4H-SiC (space group P63mc), As on Si's site next to N on C's site, 4H polytype, charge +1, spin 1/2, on the hexagonal site of C and the quasi-cubic site of Si, about Cs symmetry, nucleus: C with 3 Si at 1.88 to 1.90 Å and 1 As at 1.92 Å, 1.92 Å from the atom with the most spin | r2SCAN on HSE06 geometries (remark: in a test radical the isotropic part was over 25% off the all-electron value) | isotropic ¹³C hyperfine coupling constant: 16.3 MHz | dipolar ¹³C hyperfine coupling constant T (A∥ = a_iso + 2T): 6.26 MHz
diamond (C), vacancy-vacancy pair (V_C–V_C), charge 0, spin 1, about C2 symmetry, nucleus: C with 3 C at 1.49 to 1.51 Å, with the most spin, mean of 2 alike | r2SCAN on HSE06 geometries (remark: the ground state is unsure; may be spin-contaminated; in a test radical the isotropic part was over 25% off the all-electron value) | isotropic ¹³C hyperfine coupling constant: 128 MHz | dipolar ¹³C hyperfine coupling constant T (A∥ = a_iso + 2T): 31.1 MHz